First-principles data

bare (10-10) face of GaN, Mo atom (bonded to 6 F, and to N of the surface) of intact adsorbed MoF6, adsorbed at a surface density of 1.01 × 10¹⁴ per cm²; r2SCAN ΔSCF on r2SCAN+rVV10 geometries (remark: not checked against measurements; less sure for a transition metal in a compound); initial-state contribution to the Mo 3d5/2 core-level shift relative to Mo bonded to 6 F in gas-phase MoF<sub>6</sub> -2.09 eV